First-principles data

Within r2SCAN meta-GGA, magnesium orthotitanate [Imma, no. 74] (-0.8% biaxial strain in the (010) plane) is found to have a calculated direct band gap of 3.784 eV.
C3F6 [P-1] (at 4 GPa) was studied in HSE06+D3(BJ), where its calculated direct band gap equals 6.658 eV.
Within HSE06 hybrid DFT, Sn2Pb5Se2Te5 [R3m, no. 160] (at 3 GPa) is found to have a calculated direct band gap of 0.594 eV.
Within HSE06 hybrid DFT, Ga2Al3P2As3 [Cm, no. 8] is found to have a calculated direct band gap of 2.617 eV.
Nb2GaAlO8 [Cm, no. 8] (+1% uniaxial strain along [001], other dimensions held) was studied in HSE06 hybrid DFT, where its calculated direct band gap equals 5.359 eV.
Within HSE06 hybrid DFT, Al2In3P3As2 [R3m, no. 160] (at 2 GPa) is found to have a calculated direct band gap of 1.621 eV.
Within HSE06 hybrid DFT, HgZnCd4Se5Te [Cm, no. 8] is found to have a calculated direct band gap of 0.975 eV.
Within HSE06 hybrid DFT, Mg4HgSe2Te3 [R3m, no. 160] (+0.8% uniaxial strain along [11-20]) is found to have a calculated direct band gap of 1.526 eV and a directionally averaged hole effective mass (harmonic mean) of 0.316 mₑ.
orpiment (arsenic trisulfide) [P21/c, no. 14] (+1% biaxial strain in the (010) plane) was studied in HSE06+D3(BJ), where its calculated direct band gap equals 3.042 eV. In the lab, unstrained As2S3 (phase not stated) shows a smallest direct gap of 2.9 eV (single crystal, 10 K, strong direct-transition edge, optical absorption).
Be2Mg5Se3Te4 [R3m, no. 160] was studied in HSE06 hybrid DFT, where its calculated direct band gap equals 2.549 eV.
Ag5PO4F2 [Amm2, no. 38] (+3% uniaxial strain along [100]) was studied in B3LYP, where its calculated direct band gap equals 2.289 eV.
Ba3SSe2 [Immm, no. 71] (+1.5% shear strain between [001] and [100]) was studied in HSE06 hybrid DFT, where its calculated direct band gap equals 3.113 eV, its directionally averaged hole effective mass (harmonic mean) equals 0.525 mₑ, its energy difference ΔE with respect to the unstrained lattice equals 0.908 meV atom⁻¹ and its shearing stress (τ) equals 0.547 GPa.